Computed values

We ran r²SCAN on HSE06 geometries on the N$_\text{O}$–Si$_\text{Ga}$ center in IGZO (InGaZnO$_4$) in No. 10 (Ga and Zn ordered in rows, charge +1, spin 1/2, on the O site with 2 Ga and 2 Zn at a mean 2.03 Å, about C1 symmetry, nucleus: O with 1 Si at 1.69 Å and 3 In at 2.27 to 2.32 Å, 2.6 Å from the atom with the most spin) and found that its quadrupolar coupling constant χ of oxygen-17 is -2.21 MHz and its integrated spin magnetization in the atom's Voronoi volume is 0.042 electrons.
We ran r²SCAN on aluminum interstitial in amorphous Sc$_2$O$_3$ (mean over the most stable site of each cell) (remark: not checked against measurements; a learned potential made the glass; charge or spin leaves the guest in some cells; a charge between them is left out, as it didn't stay on the guest) and found that its ε(+1/+3) − E$_v$ is 3.69 eV.
When the reaction AlH(Cp)* → Al(Cp)* + H* on Al/Co-terminated CoAl(110) is calculated with optB88-vdW//rev-vdW-DF2 (remark: the same calculation in rev-vdW-DF2 missed its lab check), the forward barrier E$_a$,fwd, referenced to the adsorbed reactant is 0.01 eV.
When Hf(OiPr)4 adsorbed on dried amorphous SiO2, with strained, exposed Si and 1.4 free OH per nm² (molecular adsorption, coverage 0.34 nm⁻²) is calculated with r²SCAN+rVV10 (remark: this method missed its lab check; one small patch, and a learned potential made the glass; counts from the monomer, though the vapour can be largely dimers; the surface is metastable, as it has a lower form; at best metastable, as a reacted form is lower in r2SCAN+rVV10), the adsorption energy E$_{ads}$ (negative = exothermic) is -3.53 eV.
We ran PBEsol ΔSCF on r²SCAN+rVV10 geometries on a surface O atom (bonded to 2 H and Hf; donating an H bond to Cl, donating an H bond to O; 2.8 Å below the adsorbate-free surface's top heavy atom) beside intact adsorbed TiCl4 on am-HfO$_2$ with a surface OH concentration of 6.7 per nm² (adsorbed at a surface density of 0.84 × 10¹⁴ per cm²) (remark: its lab check passed, but had no case like this; one small patch, and a learned potential made the glass; a bond of the surface opens) and found that its E$_B$(O 1s) (adsorbate-free surface E$_{vac}$ = 0, calibrated to one experimental line) is 537.32 eV and its ΔBE(O 1s) vs. the substrate peak is 2.81 eV.
We ran r²SCAN on the (401)/[010] symmetric tilt GB of rutile TiO$_2$ (remark: not checked against measurements; may depend on the cell's size; a lower structure may exist; the boundary is a wide layer) and found that its W$_{sep}$ (to plain, relaxed crystal faces) is 1.12 J/m2.
We ran dielectric-dependent r²SCAN hybrid on r²SCAN geometries on Cl_i at the interstitial-type Frank partial in silicon (Si) in No. 227 (Burgers vector 1/3⟨111⟩, line along ⟨110⟩, fault plane (111), core structure: 5/7 ring, with every atom fourfold, one defect per 15.4 Å of line) (remark: the same calculation in r2SCAN missed its lab check) and found that its defect–dislocation binding energy for q = +1, positive for attraction is 2.22 eV.
When polar orthorhombic (Pca21) Hf0.5Zr0.5O2 with Ti on 3.12% of the cation sites (stress-free, one quasi-random Zr16Hf15TiO64 cell) is calculated with PBEsol (remark: not checked against measurements), the average high-frequency dielectric constant ε$_∞$ is 5.41.
When the gas-phase ion-pair formation e⁻ + InH2Ph → InH2⁺ + Ph⁻ + e⁻ is calculated with PBE0-D3(BJ)//ωB97X-D3(BJ) (remark: not checked against measurements), the 0 K thermochemical limit for the reaction is 8.86 eV.
We ran PBEsol ΔSCF on HSE06 geometries on a Si atom (bonded to 3 Si at 2.35 to 2.40 Å; 2.2 Å from the defect's centre; 4.6 Å into the Si from the interface) at a Si vacancy (charge -1; spin moment 1 μB; 4.8 Å into the Si from the interface) in a stack of (110)Si/SiO$_2$ structure (remark: atoms' shifts narrowly missed their lab check; one small model of the interface; includes a move of the unpaired electrons, which photoemission may not show; the frozen core made Si's shifts 12% too large in test molecules) and found that its final-state component of the Si 2p CLS (vs. defect-free Si interior average) is -0.40 eV.
We ran rev-vdW-DF2 on the reaction Mo(N(CH3)2)2* + H* → Mo(N(CH3)2)* + HN(CH3)2* on Si-terminated Mo3Si(110) (remark: this method puts whole depositions too far uphill) and found that its reaction energy relative to isolated adsorbed species, without coadsorbate interactions is 0.11 eV.
When gaseous SiH(OMe2) (name: (dimethyl ether)hydridosilicon) is calculated with ωB97M-V//ωB97X-D3(BJ) (remark: not checked against measurements), the adiabatic ionization potential is 5.76 eV.